Calculated properties

We ran HSE06+D3 on C4Br4S3 (P-1) (-0.75% biaxial strain in the (010) plane) and found that its longest distance from Br to its first shell of neighbours is 2.207 Å.

We ran HSE06+D3 on BrI (Cmcm, No. 63) (ε_biax = -3% in the (001) plane) and found that its longest distance from Br to its first shell of neighbours is 2.713 Å and its strain normal to the (001) plane is 1.947 %.

We ran DFT-HSE06 on Sr4As2ClBr (P-1) (at 1.5 GPa) and found that its longest distance from Br to its first shell of neighbours is 3.306 Å and its change in volume is -4.013 %.

When C16H4Br4N4 (P-1, No. 2) (ε_biax = +3.6% in the (100) plane) is calculated with HSE06+D3, the longest distance from Br to its first shell of neighbours is 1.874 Å and the strain normal to the (100) plane is -3.447 %.

When GaNaCl3Br (Cm, No. 8) (-2.4% [010] uniaxial strain) is calculated with DFT-r2SCAN, the longest distance from Br to its first shell of neighbours is 2.329 Å.

When C4H5BrClN3 (P-1, No. 2) (ε_biax = +4.5% in the (001) plane) is calculated with HSE06+D3, the longest distance from Br to its first shell of neighbours is 1.869 Å and the strain normal to the (001) plane is -3.968 %.